Simulation summary

With r²SCAN on r²SCAN+rVV10 geometries, we obtain for a Cl atom (bonded to Mo) of intact adsorbed MoCl5 on pristine NiAl(110) (coverage 1.08 per nm²) (remark: may be in another magnetic state) a Bader charge of Cl (ground state) of -0.50 e and a local spin moment of Cl (ground state) of -0.11 μB.
With r²SCAN on r²SCAN+rVV10 geometries, we obtain for a Cl atom (bonded to W, and to Ir of the surface; one of 2 alike) of intact adsorbed WCl5 on Ir(111)-(2×2)-O (θ = 1/4, fcc sites) (coverage 0.98 per nm²) (remark: a bond of the surface opens) a Bader charge of Cl (ground state) of -0.43 e, a Bader charge of Cl (with the core hole, counting its charge) of 0.03 e and an adsorbate's gain of Bader electrons with the core hole (which overstates the charge transfer) of 0.72.
With r²SCAN on r²SCAN+rVV10 geometries, we obtain for a Cl atom (bonded to Mo) of intact adsorbed MoOCl4 on pristine RuAl(110) (coverage 1.00 per nm²) (remark: at best metastable, as a reacted form is lower; a charge-transfer final state, so the main line may lie higher) a Bader charge of Cl (with the core hole, counting its charge) of 0.02 e and an adsorbate's gain of Bader electrons with the core hole (which overstates the charge transfer) of 0.87.
With r²SCAN on r²SCAN+rVV10 geometries, we obtain for a Cl atom (in Cl3Si; bonded to Si) of reacted SiCl4 (split into Cl3Si (on Si and Ti) and Cl (on Ti)) on bare C54-TiSi2(001) (coverage 0.64 per nm²) (remark: the thin slab distorts; the surface is metastable, as it has a lower form; other products may be lower) a Bader charge of Cl (ground state) of -0.74 e, a Bader charge of Cl (with the core hole, counting its charge) of -0.08 e and an adsorbate's gain of Bader electrons with the core hole (which overstates the charge transfer) of 0.61.
With r²SCAN on r²SCAN+rVV10 geometries, we obtain for a Cl atom (in Cl2Nb; bonded to Nb; one of 2 alike) of reacted NbCl5 (split into Cl2Nb (on Si) and 3 × Cl (on Si)) on clean Si(100)-p(2×2) with buckled dimers (coverage 0.85 per nm²) (remark: other products may be lower; less sure, as electrons probably drifted into a level that the hole pulls down) a Bader charge of Cl (with the core hole, counting its charge) of 0.08 e and an adsorbate's gain of Bader electrons with the core hole (which overstates the charge transfer) of 0.53.
Calculations on a Cl atom (bonded to Ti; accepting an H bond from O; one of 4 alike) of intact adsorbed TiCl4 on hydroxylated MgO(111), with 13.1 bridging OH per nm² (coverage 1.09 per nm²) with r²SCAN on r²SCAN+rVV10 geometries (remark: a bond of the surface opens) yield a Bader charge of Cl (ground state) of -0.61 e, a Bader charge of Cl (with the core hole, counting its charge) of 0.06 e, an adsorbate's gain of Bader electrons with the core hole (which overstates the charge transfer) of 0.18 and a range of the initial-state Cl 2p3/2 shifts over the like atoms (highest less lowest) of 0.11 eV.
Calculations on a Cl atom (bonded to Zn, and to Zn of the surface) of intact adsorbed ZnCl2 on bare non-crystalline InGaZnO4 (coverage 0.86 per nm²) with r²SCAN on r²SCAN+rVV10 geometries (remark: one small patch, and a learned potential made the glass) yield a Bader charge of Cl (ground state) of -0.57 e, a Bader charge of Cl (with the core hole, counting its charge) of 0.09 e and an adsorbate's gain of Bader electrons with the core hole (which overstates the charge transfer) of 0.28.
Calculations on a Cl atom (bonded to Zr, and to Rh of the surface; one of 4 alike) of intact adsorbed ZrCl4 on uncovered (111) face of rhodium (coverage 1.01 per nm²) with r²SCAN on r²SCAN+rVV10 geometries yield a Bader charge of Cl (ground state) of -0.56 e, a Bader charge of Cl (with the core hole, counting its charge) of -0.03 e, an adsorbate's gain of Bader electrons with the core hole (which overstates the charge transfer) of 0.63 and a range of the initial-state Cl 2p3/2 shifts over the like atoms (highest less lowest) of 0.17 eV.
With r²SCAN on r²SCAN+rVV10 geometries, we obtain for a Cl atom (in Cl2Hf; bonded to Hf, and to Zn of the surface; one of 2 alike) of the adsorbed product of the step HfCl3* → HfCl2* + Cl* (earlier: HfCl4 dissociates at its bond to Cl) on bare wurtzite ZnO(10-10) (coverage 0.75 per nm²) (remark: the product may have lower forms) a Bader charge of Cl (ground state) of -0.65 e, a Bader charge of Cl (with the core hole, counting its charge) of 0.06 e and an adsorbate's gain of Bader electrons with the core hole (which overstates the charge transfer) of 0.29.
With r²SCAN on r²SCAN+rVV10 geometries, we obtain for a Cl atom (in BClH2N; bonded to B) of the adsorbed product of the step O-BCl2* + NH3 → O-BCl(NH2)* + HCl (earlier: BCl3 binds at O-H and loses Cl as HCl) on α-cristobalite SiO2(101) with 4.9 single silanols per nm² (coverage 0.61 per nm²) (remark: the product may have lower forms) a Bader charge of Cl (ground state) of -0.73 e, a Bader charge of Cl (with the core hole, counting its charge) of 0.06 e and an adsorbate's gain of Bader electrons with the core hole (which overstates the charge transfer) of 0.13.
With r²SCAN on r²SCAN+rVV10 geometries, we obtain for a Cl atom (in Cl3Ta; bonded to Ta, and to Si of the surface) of reacted TaCl5 (split into Cl3Ta (on Co and Si), Cl (on Si) and Cl (on Co and Si)) on CoSi2(111) (bare, Si-Co-Si termination) (coverage 0.91 per nm²) (remark: other products may be lower) a Bader charge of Cl (ground state) of -0.69 e, a Bader charge of Cl (with the core hole, counting its charge) of -0.08 e and an adsorbate's gain of Bader electrons with the core hole (which overstates the charge transfer) of 0.59.
With r²SCAN on r²SCAN+rVV10 geometries, we obtain for a Cl atom (bonded to Hf, and to 2 Zr of the surface) of intact adsorbed HfCl4 on bare m-ZrO2(-111) surface (coverage 0.75 per nm²) (remark: partly dissociated, with a bond stretched by over 18%) a Bader charge of Cl (ground state) of -0.73 e, a Bader charge of Cl (with the core hole, counting its charge) of 0.00 e and an adsorbate's gain of Bader electrons with the core hole (which overstates the charge transfer) of 0.19.
With r²SCAN on r²SCAN+rVV10 geometries, we obtain for a Cl atom (bonded to Mo, and to 3 Mo of the surface; one of 2 alike) of intact adsorbed MoCl5 on uncovered (110) face of molybdenum (coverage 0.89 per nm²) (remark: may be in another magnetic state; at best metastable, as a reacted form is lower) a Bader charge of Cl (ground state) of -0.62 e, a Bader charge of Cl (with the core hole, counting its charge) of -0.10 e and an adsorbate's gain of Bader electrons with the core hole (which overstates the charge transfer) of 0.62.
Calculations on a Cl atom (bonded to 3 W of the surface) of the adsorbed product of the step HfCl4 → HfCl3* + Cl* on bare W(110) (coverage 0.88 per nm²) with r²SCAN on r²SCAN+rVV10 geometries (remark: the product may have lower forms) yield a Bader charge of Cl (ground state) of -0.64 e, a Bader charge of Cl (with the core hole, counting its charge) of -0.13 e and an adsorbate's gain of Bader electrons with the core hole (which overstates the charge transfer) of 0.54.
With r²SCAN on r²SCAN+rVV10 geometries, we obtain for a Cl atom (bonded to Si; Cl-Si 2.12 Å) of intact adsorbed SiCl4 on bare m-HfO2(-111) surface (coverage 0.76 per nm²) (remark: at best metastable, as a reacted form is lower) a Bader charge of Cl (ground state) of -0.72 e, a Bader charge of Cl (with the core hole, counting its charge) of 0.03 e and an adsorbate's gain of Bader electrons with the core hole (which overstates the charge transfer) of 0.15.
With r²SCAN on r²SCAN+rVV10 geometries, we obtain for a Cl atom (bonded to Al, and to Ru of the surface) of intact adsorbed AlMe2Cl on bare Ru(0001) (coverage 0.99 per nm²) (remark: at best metastable, as a reacted form is lower) a Bader charge of Cl (ground state) of -0.72 e, a Bader charge of Cl (with the core hole, counting its charge) of -0.10 e and an adsorbate's gain of Bader electrons with the core hole (which overstates the charge transfer) of 0.50.
With r²SCAN on r²SCAN+rVV10 geometries, we obtain for a Cl atom (in AlCl; bonded to Al) of the adsorbed product of the step O-H* + O-AlMeCl* → (O)2AlCl* + CH4 (earlier: AlMe2Cl monomer binds at O-H and loses Me as CH4) on surface-hydroxylated (0001) α-Al2O3 (areal density of bridging OH = 15.3 nm⁻²) (coverage 0.73 per nm²) (remark: the product may have lower forms) a Bader charge of Cl (ground state) of -0.84 e, a Bader charge of Cl (with the core hole, counting its charge) of 0.03 e and an adsorbate's gain of Bader electrons with the core hole (which overstates the charge transfer) of 0.13.
Calculations on Cl on Te's site at the coherent twin boundary on (111) in CdTe in F-43m (a rotation twin, charge +1) with r²SCAN yield a Bader charge of Cl (on the site nearest the fault plane) of -0.69 e, a distance from Cl to its nearest atom (on the site nearest the fault plane) of 2.905 Å, a Bader charge of Cl (far from the fault) of -0.69 e and a distance from Cl to its nearest atom (far from the fault) of 2.907 Å.
Calculations on a Cl atom (in BCl2H5HfN3; bonded to B; one of 2 alike) of the adsorbed product of the step Hf-N-H* + BCl3 → Hf-N-BCl2* + HCl (earlier: HfCl4 binds at N-H and loses Cl as HCl, then NH3 replaces the grafted group's Cl with NH2, releasing HCl (three times)) on β-Si3N4(0001) slab terminated by 6.0 NH2 and 6.0 NH per square nanometer of surface (coverage 0.67 per nm²) with r²SCAN on r²SCAN+rVV10 geometries (remark: the product may have lower forms) yield a Bader charge of Cl (ground state) of -0.76 e, a Bader charge of Cl (with the core hole, counting its charge) of 0.02 e, an adsorbate's gain of Bader electrons with the core hole (which overstates the charge transfer) of 0.14 and a range of the initial-state Cl 2p3/2 shifts over the like atoms (highest less lowest) of 0.13 eV.
Calculations on a Cl atom (bonded to Hf, and to Al of the surface; one of 4 alike) of intact adsorbed HfCl4 on bare AlN(10-10) (coverage 1.08 per nm²) with r²SCAN on r²SCAN+rVV10 geometries yield a Bader charge of Cl (ground state) of -0.77 e, a Bader charge of Cl (with the core hole, counting its charge) of -0.02 e, an adsorbate's gain of Bader electrons with the core hole (which overstates the charge transfer) of 0.22 and a range of the initial-state Cl 2p3/2 shifts over the like atoms (highest less lowest) of 0.14 eV.
With r²SCAN, we obtain for chlorine diffusing interstitially in cubic Pt in Fm-3m (at the highest saddle for diffusion in three dimensions, Cl next to 6 Pt) (remark: run without spin, though r2SCAN would give the crystal moments) a Bader charge of Cl of -0.24 e and a Bader volume of Cl of 11.4 Å³.
Calculations on a Cl atom (bonded to Ti of the surface) of reacted HCl (split into Cl (on Ti) and H (on Ti)) on bare TiN(100) (coverage 0.86 per nm²) with r²SCAN on r²SCAN+rVV10 geometries (remark: other products may be lower) yield a Bader charge of Cl (ground state) of -0.68 e, a Bader charge of Cl (with the core hole, counting its charge) of -0.01 e and an adsorbate's gain of Bader electrons with the core hole (which overstates the charge transfer) of 0.33.
With r²SCAN on r²SCAN+rVV10 geometries, we obtain for a Cl atom (in Cl4Mo; bonded to Mo, and to Si of the surface; one of 2 alike) of reacted MoCl5 (split into Cl4Mo (on Ni and Si) and Cl (on Si)) on bare (010) surface of NiSi (space group Pnma, b < a and b < c) (coverage 0.89 per nm²) (remark: the thin slab distorts; the surface is metastable, as it has a lower form; other products may be lower) a Bader charge of Cl (ground state) of -0.70 e, a Bader charge of Cl (with the core hole, counting its charge) of -0.08 e and an adsorbate's gain of Bader electrons with the core hole (which overstates the charge transfer) of 0.55.
Calculations on a Cl atom (bonded to H) of gaseous hydrogen chloride (HCl) (isolated molecule) with r²SCAN on r²SCAN+rVV10 geometries yield a Bader charge of Cl (ground state) of -0.34 e and a Bader charge of Cl (with the core hole, counting its charge) of 0.32 e.